{"formula": "MgO", "sg": "Fm-3m", "case": "interstitial H, net spin 0 μB at charge +1 and 1 μB at charge 0", "xc": "HSE06", "remark": "one charge is never the lowest (negative U)", "(1+/0) CTL above the VBM [eV]": 5.52, "(1+/0) CTL below the CBM [eV]": 1.02}
{"formula": "Si_S defect in a free-standing 1T-ZrS2 monolayer", "xc": "rev-vdW-DF2", "remark": "one charge is never the lowest in HSE06 (negative U); such values missed their lab check", "(1-/2-) CTL above the VBM [eV]": 1.29, "(1-/2-) CTL below the CBM [eV]": -0.16, "(-1/-2) transition level referenced to vacuum [eV]": -5.30}
{"formula": "Dy2O3 (dysprosia)", "sg": "Ia-3, No. 206", "case": "Cu replacing Dy, on the 8a site with 6 O neighbours at a mean 2.28 Å", "xc": "r²SCAN with HSE06 band edges", "remark": "less sure for a partly filled d or f shell; the host's gap may be too narrow; this method missed its lab check", "(1+/0) CTL above the VBM [eV]": 0.92, "(1+/0) CTL below the CBM [eV]": 4.54, "(0/1-) CTL above the VBM [eV]": 2.18, "(0/1-) CTL below the CBM [eV]": 3.27, "(1-/2-) CTL above the VBM [eV]": 3.27, "(1-/2-) CTL below the CBM [eV]": 2.19}
{"formula": "an adatom of In on free-standing monolayer 1T-ZrSe2", "xc": "r²SCAN+rVV10", "remark": "a shallow level, mostly set by the cell's size; depends on the cell's size; such values missed their lab check", "(1+/0) CTL above the VBM [eV]": 0.67, "(1+/0) CTL below the CBM [eV]": 0.18, "(+1/0) transition level referenced to vacuum [eV]": -5.32}
{"formula": "AlN", "case": "Sr(Al), net spin 3 μB at charge +2 and 2 μB at charge +1, in a metastable form at charge +1", "xc": "r2SCAN", "remark": "the spin is unsure; one charge would lose its carrier to a band; this method missed its lab check", "(2+/1+) CTL above the VBM [eV]": -0.19, "(2+/1+) CTL below the CBM [eV]": 5.10}
{"formula": "α-AlF3", "sg": "R-3c", "case": "Er(Al)", "xc": "r²SCAN with HSE06 band edges + a polaron self-interaction correction", "remark": "the host's gap may be too narrow; 4f levels left out", "(1+/0) CTL above the VBM [eV]": 1.85, "(1+/0) CTL below the CBM [eV]": 8.67}
{"formula": "ordered In0.25Al0.75As", "sg": "P-43m", "case": "Ti(Al), an ordered alloy", "xc": "HSE06", "remark": "less sure for a partly filled d or f shell; this method missed its lab check", "(1+/0) CTL above the VBM [eV]": 0.50, "(1+/0) CTL below the CBM [eV]": 1.65, "(0/1-) CTL above the VBM [eV]": 1.59, "(0/1-) CTL below the CBM [eV]": 0.56}
{"formula": "rhombohedral FOY", "case": "Er(Y)", "xc": "G0W0 from r²SCAN + r²SCAN relaxation energies", "remark": "a charge may not be stable; the carriers may be the host's own; the host's gap may be too narrow; the carriers probably lie mostly on the host's atoms; not converged with the cell's size; not checked against measurements; 4f levels left out", "(1-/2-) CTL above the VBM [eV]": 7.00}
{"formula": "OZn", "case": "N(O)-V(Zn) pair, net spin 2 μB at charge +1 and 1 μB at charge 0, in a metastable form at charge +1", "xc": "HSE06", "remark": "one charge is never the lowest (negative U)", "(1+/0) CTL above the VBM [eV]": 1.90, "(1+/0) CTL below the CBM [eV]": 0.64}
{"formula": "4H-CSi", "case": "B(C)-Mg(Si) pair, on the quasi-cubic site of C and the quasi-cubic site of Si, net spin 0 μB at charge -1 and 1 μB at charge -2, in a metastable form at charge -1", "xc": "HISS", "remark": "this method missed its lab check", "(1-/2-) CTL above the VBM [eV]": 2.08, "(1-/2-) CTL below the CBM [eV]": 1.60}
{"formula": "baddeleyite-type HfO2", "case": "Sc(Hf)-V(O) pair, in its lowest form at each charge", "xc": "HSE06", "remark": "its two charges lie on unlike sites or axes; not checked against measurements", "(0/1-) CTL above the VBM [eV]": 4.53, "dε(0/-1)/dP, referenced to the VBM [meV/GPa]": 5, "d(E_C − E_T)/dp, 0/-1 level [meV/GPa]": -5}
{"formula": "CdTe", "case": "As(Te), net spin 1 μB at charge 0 and 0 μB at charge -1", "experiment": "CdTe (F-43m): defect level above the valence band 92 meV (for As, acceptor on Te site, 1s3/2 ground state), defect level above the valence band 92 meV (for As, acceptor, Te site, photoluminescence)", "xc": "DD-r²SCAN", "remark": "one charge is never the lowest (negative U)", "(0/1-) CTL above the VBM [eV]": 0.25, "(0/1-) CTL below the CBM [eV]": 1.55}